HISS run on β-Si3N4, silicon-site osmium, total spin moment of 1 μB in the -5 charge state and 0 μB in the -6 charge state (remark: an unsure charge correction; such values missed their lab check) finished: E_abs for electron photoemission to the conduction band from q = -6 (vertical) = 1.23 eV, vertical luminescence energy for valence-band hole capture, initial defect charge -6 = 5.40 eV
LAK on r2SCAN geometries run on amorphous InGaZnO4, O atom (bonded to 1 In, 1 Ga and 2 Zn; 2.67 Å from the defect) at an O vacancy (charge +2; the missing O was bonded to 2 In and 2 Ga; nearest metals Ga at 2.2 Å, In at 2.3 Å, Ga at 2.3 Å, In at 2.7 Å and Zn at 3.0 Å) (remark: such values missed their lab check; a learned potential made the glass; includes a lasting rearrangement of the glass; the sign means little, as η is near 1) finished: C_Q(¹⁷O) = 2.63 MHz
HSE run on N on C's site with added H near the interface of SiO2 on 4H-SiC(11-20), 2.4 Å on the 4H-SiC side of interface 1 (remark: one site in one model; the passivant doesn't stay bonded at the defect; its depth differs with its charge; not checked against measurements) finished: binding energy (positive if bound) relative to interstitial H 6.8 Å into the 4H-SiC (Fermi level at the VBM of 4H-SiC) = 0.57 eV
RPBE + dilute-defect thermodynamics run on LuAl3 in #221, aluminum antisite on the lutetium site (remark: not checked against measurements) finished: apparent activation energy of defect formation at 300 °C in the perfectly stoichiometric compound = 1.37 eV, apparent defect formation energy at 300 °C, 0.2 at.% excess Al = -0.01 eV, apparent defect formation energy at 300 °C, 0.2 at.% excess Lu = 3.29 eV
PBEsol on rescaled r2SCAN geometries run on Al in Fm-3m, free-standing 2.35 nm diameter [100] nanowire, 109 atoms per repeat, 300 K, current along the wire (remark: not checked against measurements; the k-mesh may miscount a channel) finished: ballistic conductance Gb = 63.2 G₀, Sharvin conductance per unit cross section GSh/A = 1.11 ×10¹⁵ S/m², Sharvin conductance per unit area relative to the bulk value = 0.720, σ/σ_bulk in the constant relaxation time approximation with τ = τ_bulk = 0.548
HSE06+rVV10 on r2SCAN+rVV10 geometries run on Zn single atom on pristine 1H-phase WS2 monolayer, free-standing, adsorbed state, 81-atom supercell of the sheet finished: HOMO energy relative to the vacuum level on the atom's side = -5.95 eV, bottom empty electronic level, measured from the vacuum level on the side where the atom sits = -3.83 eV
r²SCAN run on layered hexagonal (held flat) Al0.75Sc0.25N with Y on 12.5% of the cation sites, stress-free, one quasi-random Al30Sc12Y6N48 cell (remark: not checked against measurements) finished: a lattice parameter = 3.489 Å, lattice parameter c = 4.387 Å
r²SCAN run on charge-compensated Yb-doped tetragonal Hf0.5Zr0.5O2 (P42/nmc) with Yb on 6.25% of cation sites and vacancies on 1.56% of O sites, relaxed lattice parameters and positions (zero stress), one Hf15Zr15Yb2O63 SQS, no configurational averaging (remark: the same calculation in r2SCAN+rVV10 missed its lab check) finished: total energy difference with respect to the polar Pca2_1 polymorph = 27.1 meV per formula unit